Simulation summary

Compound, Case, Functional, Remark, Result
amorphous Si3N4 with 4.3 NH2 and 4.3 NH per nm², "(1-ethyl-1,4-cyclohexadiene)(ethylbenzene)ruthenium adsorbed on a full inhibitor layer of acetic acid (bound by AcOH + NH2* → C2H3O2* + NH3; 4.3 per nm²), less one molecule per cell,, 1.16 nm² cell", r²SCAN+rVV10, crowded by its periodic images; one patch of a glass that a learned potential made; the slab has a lower form, shortest distance from the molecule's H to an inhibitor's O 2.22 Å; height of the precursor's Ru above the undisturbed layer's top heavy atom 1.3 Å; net Bader charge of the adsorbed molecule 0.02 e
amorphous Al2O3 with 7.2 OH per 100 Å² of surface, "dicarbonyl(methylcyclopentadienyl)(nitrosyl)molybdenum adsorbed on a full inhibitor layer of acetic acid (bound by AcOH + OH* → C2H3O2* + H2O; 5.4 per nm²), less one molecule per cell,, slab cell with a surface area of 1.11 nm²", r²SCAN+rVV10, one patch of a glass that a learned potential made; the reference layer relaxed to a lower form; the slab has a lower form, shortest distance from the molecule's H to an inhibitor's O 2.27 Å; height of the precursor's Mo above the undisturbed layer's top heavy atom 0.1 Å; net Bader charge of the adsorbed molecule 0.00 e
OH-terminated a-WO3 (4.1 OH/nm²) as a model for tungsten native oxide, "bis(ethylcyclopentadienyl)ruthenium adsorbed on a full inhibitor layer of trimethoxy(propyl)silane (bound by Si(nPr)(OMe)3 + H* → SiC5H13O2* + CH4O; 2.0 per nm²), slab cell with a surface area of 1.46 nm²", r²SCAN+rVV10, one patch of a glass that a learned potential made, shortest distance from the molecule's H to an inhibitor's O 2.32 Å; height of the precursor's Ru above the undisturbed layer's top heavy atom 1.0 Å; net Bader charge of the adsorbed molecule 0.01 e
bare W(110), "tetrakis(dimethylamido)hafnium adsorbed on a full inhibitor layer of methanesulfonic acid (bound by MeSO3H → CH3SO3* + ½ H2; 6.1 per nm²), less one molecule per cell,, 1.48 nm² cell", r²SCAN+rVV10, its electronic state is in doubt, shortest distance from the molecule's H to an inhibitor's O 2.46 Å; height of the precursor's Hf above the undisturbed layer's top heavy atom 3.6 Å; net Bader charge of the adsorbed molecule 0.03 e
bare Mo(110), "bis(ethylbenzene)molybdenum adsorbed on a full inhibitor layer of acetic acid (bound by AcOH → C2H3O* + O* + ½ H2; 3.9 per nm²), less one molecule per cell,, 1.54 nm² cell", r²SCAN+rVV10, "the adsorbed precursor is ionized, so this holds only at about one per cell", shortest distance from the molecule's H to an inhibitor's O 2.16 Å; height of the precursor's Mo above the undisturbed layer's top heavy atom 2.0 Å; net Bader charge of the adsorbed molecule 0.44 e
amorphous SiO2 with 4.1 OH per nm², "(2,4-dimethylpentadienyl)(ethylcyclopentadienyl)ruthenium adsorbed on a full inhibitor layer of butylphosphonic acid (bound by BuPO3H2 + OH* → PC4H10O3* + H2O; 3.4 per nm²), 1.45 nm² cell", r²SCAN+rVV10, one patch of a glass that a learned potential made; the slab has a lower form, shortest distance from the molecule's H to an inhibitor's O 2.44 Å; height of the precursor's Ru above the undisturbed layer's top heavy atom 0.0 Å; net Bader charge of the adsorbed molecule 0.02 e